First-principles data

Q: What does RPBE//rev-vdW-DF2 give for the surface reaction TiHF3* + H* → TiF3* + H2* on the Al-terminated Al3Ti(110) surface (remark: this method puts whole depositions too far uphill)?
A: The reaction energy (each species adsorbed separately) is 0.51 eV.

Task: estimate the rev-vdW-DF2 result for AlH(N(CH3)2)* → AlH* + N(CH3)2* on the Mo(110) surface (remark: this method puts whole depositions too far uphill; a bond is so stretched that an adsorbate may be little more than its pieces).
Answer: reaction energy (each species adsorbed separately) -0.01 eV

Q: What does optB88-vdW//rev-vdW-DF2 give for decomposition of adsorbed CH2NH2 to adsorbed CH2 and adsorbed NH2 on Al/Rh-terminated RhAl(110) (remark: not checked against measurements)?
A: The reaction energy (each species adsorbed separately) is 0.17 eV.

Task: estimate the RPBE//rev-vdW-DF2 result for the reaction cyclo[CH2CH2CHCHCH]* → CpH* + H* on Co/Si-terminated CoSi2(110) (remark: not checked against measurements).
Answer: reaction energy (each species adsorbed separately) 0.12 eV

Task: estimate the RPBE//rev-vdW-DF2 result for the reaction SiHI* → SiI* + H* on Si-terminated C54-TiSi2(111) (remark: not checked against measurements).
Answer: reaction energy (each species adsorbed separately) 0.17 eV

Q: What does optB88-vdW//rev-vdW-DF2 give for Al(C2H5)Br2(ads) → Al(C2H5)Br(ads) + Br(ads) on Al3Sc(111) with mixed Al/Sc termination (remark: this method puts whole depositions too far uphill)?
A: The reaction energy (each species adsorbed separately) is -0.08 eV.

Task: estimate the r2SCAN+rVV10//rev-vdW-DF2 result for the surface reaction SiBrCl3(a) → SiCl3(a) + Br(a) on the Si termination of TiSi(210) (unit cell axes b < c < a) (remark: not checked against measurements).
Answer: reaction energy (each species adsorbed separately) -1.63 eV

Q: What does r2SCAN+rVV10//rev-vdW-DF2 give for the reaction NH* → H* + N* on Rh(111) precovered with 4.0 C per nm² (1.01 nm² cell) (remark: not checked against measurements; the layer rearranges into a higher form than its reference, and a lower one may exist; the slab's lower magnetic state isn't used)?
A: The reaction energy (each species adsorbed separately) is 0.31 eV.

Task: estimate the RPBE//r2SCAN+rVV10 result for the reaction O-AlEt2* + H → O-AlEt(CH2CH2)* + H2 (hydrogen abstraction by a radical; following O-H* + AlEt3 → O-AlEt2* + C2H6; the grafted Al is bonded to one O and one OH of the surface) on (101)-oriented alpha-cristobalite SiO2 with a silanol number of 4.9 OH/nm2 (all single silanols) (A_cell = 1.63 nm²) (remark: not checked against measurements).
Answer: reaction energy (from the separated reactants to the separated products) -0.38 eV, reaction energy (from the separated reactants to the adsorbed products, before desorption) -0.38 eV and desorption energy of the gaseous product 0.00 eV

Q: What does rev-vdW-DF2//r2SCAN+rVV10 give for the etch step (*Si)CF3 + F2(g) → *SiF + CF4(g) (F2 breaking the last C-Si back bond; once the site has reacted with 2 F2; C in place of the reacting Si atom) on (2×1) Si(100) with one fluorine atom chemisorbed on each atom of the surface dimers (A_cell = 1.18 nm²) (remark: not checked against measurements; may include the relief of strain in an etched pit)?
A: The reaction energy (from the separated reactants to the separated products) is -6.29 eV.

Task: estimate the RPBE//rev-vdW-DF2 result for the reaction SiCl3OCH3* → SiCl2OCH3* + Cl* on Si-terminated NbSi2(10-12) (remark: not checked against measurements).
Answer: reaction energy (each species adsorbed separately) -0.93 eV

Q: What does optB88-vdW//r2SCAN+rVV10 give for the reaction O-H* + Ru(EtCp)2 → O-Ru(EtCp)* + EtCpH (Ru(EtCp)2 = bis(ethylcyclopentadienyl)ruthenium) at a full inhibitor layer of aniline (bound by aniline + OH* → C6H6N* + H2O; 3.9 per nm²), less one molecule per cell, on amorphous Ta2O5 surface bearing 4.7 OH groups per nm² (in-plane cell area 1.27 nm²) (remark: not checked against measurements; one patch of a glass that a learned potential made; the slab has a lower form)?
A: The reaction energy (from the separated reactants to the adsorbed products) is -0.09 eV and the reaction energy (from the separated reactants to the separated products) is 1.87 eV.